Computed values

LAK on r2SCAN geometries predicts that a Ga atom (bonded to 4 O at 1.82 to 1.87 Å) in amorphous InGaZnO₄ quenched at 3 K/ps (defect-free, quenched sample 2) (remark: such values missed their lab check; a learned potential made the glass) has a quadrupole coupling C_Q of ⁷¹Ga of 12.4 MHz.